Calculated properties

HfO<sub>2</sub> in the polar orthorhombic (Pca2₁) phase with anion-site N (6.25%) and compensating vacancies on 3.12% of the O sites, stress-free, Hf32O58N4 cell
functional: r2SCAN+rVV10
mean BEC of Hf: 5.16 e
mean BEC of O: -2.63 e
mean BEC of N: -3.16 e

baddeleyite-type (P21/c) HfO<sub>2</sub> with 3.12% of O sites left empty and no charge compensation of the vacancies, clamped to the polar phase's (001) plane at -2% biaxial strain, in its own lowest orientation, Hf32O62 cell
functional: r2SCAN+rVV10
mean BEC of Hf: 5.06 e
mean BEC of O: -2.61 e

baddeleyite-type (P21/c) Hf<sub>0.75</sub>Zr<sub>0.25</sub>O<sub>2</sub> with 4.69% of O sites left empty and no charge compensation of the vacancies, stress-free, one quasi-random Hf24Zr8O61 cell
functional: r2SCAN+rVV10
mean BEC of Hf: 5.23 e
mean BEC of Zr: 4.51 e
mean BEC of O: -2.65 e

tetragonal (P42/nmc) Hf0.5Zr0.5O2 with N on 9.38% of the anion sites and compensating vacancies on 4.69% of the O sites, stress-free, one quasi-random Hf16Zr16O55N6 cell
functional: r2SCAN+rVV10
mean BEC of Hf: 5.24 e
mean BEC of Zr: 5.34 e
mean BEC of N: -3.35 e
mean BEC of O: -2.71 e

Hf<sub>0.5</sub>Zr<sub>0.5</sub>O<sub>2</sub> (Pca2₁), (001) film at -2% biaxial strain, one quasi-random Hf16Zr16O64 cell
functional: r2SCAN+rVV10
mean BEC of Hf: 5.25 e
mean BEC of Zr: 5.34 e
mean BEC of O: -2.65 e

tetragonal (P42/nmc) HfO2 with N on 3.12% of the anion sites and F on 3.12% of the anion sites, stress-free, Hf32O60N2F2 cell
functional: r2SCAN+rVV10
remark: the tetragonal cell is distorted, and is tetragonal only on average
mean BEC of Hf: 5.18 e
mean BEC of O: -2.61 e
mean BEC of N: -3.17 e
mean BEC of F: -1.60 e

HfO<sub>2</sub> (Pca2₁), (001) film at +1% biaxial strain
functional: r2SCAN+rVV10
mean BEC of Hf: 5.20 e
mean BEC of O: -2.60 e

tetragonal (P42/nmc) Hf<sub>0.25</sub>Zr<sub>0.75</sub>O<sub>2</sub> with uncompensated O vacancies on 4.69% of the O sites, stress-free, one quasi-random Zr24Hf8O61 cell
functional: r2SCAN+rVV10
mean BEC of Hf: 5.50 e
mean BEC of Zr: 5.19 e
mean BEC of O: -2.76 e

tetragonal (P42/nmc) Hf<sub>0.5</sub>Zr<sub>0.5</sub>O<sub>2</sub> with uncompensated O vacancies on 3.12% of the O sites, clamped to the polar phase's (111) plane at -2% biaxial strain, in its own lowest orientation, one quasi-random Hf16Zr16O62 cell
functional: r2SCAN+rVV10
remark: the tetragonal cell is distorted, and is tetragonal only on average; the atoms moved further after the cell was relaxed, which leaves some stress
mean BEC of Hf: 5.34 e
mean BEC of Zr: 5.09 e
mean BEC of O: -2.69 e

baddeleyite-type (P21/c) Hf<sub>0.5</sub>Zr<sub>0.5</sub>O<sub>2</sub> with 1.56% of O sites left empty and no charge compensation of the vacancies, clamped to the polar phase's (111) plane at +2% biaxial strain, in its own lowest orientation, one quasi-random Hf16Zr16O63 cell
functional: r2SCAN+rVV10
mean BEC of Hf: 5.25 e
mean BEC of Zr: 5.14 e
mean BEC of O: -2.64 e

Hf<sub>0.25</sub>Zr<sub>0.75</sub>O<sub>2</sub> (Pca2₁), stress-free, one quasi-random Zr24Hf8O64 cell
functional: r2SCAN+rVV10
mean BEC of Hf: 5.27 e
mean BEC of Zr: 5.36 e
mean BEC of O: -2.67 e

polar orthorhombic (Pca21) Hf0.5Zr0.5O2 with S on 6.25% of the anion sites, stress-free, one quasi-random Hf16Zr16O60S4 cell
functional: r2SCAN+rVV10
mean BEC of Hf: 5.24 e
mean BEC of Zr: 5.33 e
mean BEC of O: -2.69 e
mean BEC of S: -1.98 e

vacancy-compensated N-doped tetragonal Hf<sub>0.5</sub>Zr<sub>0.5</sub>O<sub>2</sub> (P42/nmc), with N on 3.12% of anion sites and vacancies on 1.56% of O sites, clamped to the polar phase's (001) plane at 0% biaxial strain, in its own lowest orientation, one quasi-random Hf16Zr16O61N2 cell
functional: r2SCAN+rVV10
remark: the tetragonal cell is distorted, and is tetragonal only on average
mean BEC of Hf: 5.24 e
mean BEC of Zr: 5.33 e
mean BEC of O: -2.67 e
mean BEC of N: -3.27 e

tetragonal (P42/nmc) HfO2 with uncompensated vacancies on 1.56% of the O sites, clamped to the polar phase's (001) plane at 0% biaxial strain, in its own lowest orientation, Hf32O63 cell
functional: r2SCAN+rVV10
mean BEC of Hf: 5.22 e
mean BEC of O: -2.65 e

tetragonal (P42/nmc) HfO2 with N on 9.38% of the anion sites and compensating vacancies on 4.69% of the O sites, stress-free, Hf32O55N6 cell
functional: r2SCAN+rVV10
remark: the cell is held, and may deform if free
mean BEC of Hf: 5.20 e
mean BEC of N: -3.23 e
mean BEC of O: -2.67 e

baddeleyite-type (P21/c) HfO<sub>2</sub> with 3.12% of O sites left empty and no charge compensation of the vacancies, stress-free, Hf32O62 cell
functional: r2SCAN+rVV10
mean BEC of Hf: 5.06 e
mean BEC of O: -2.61 e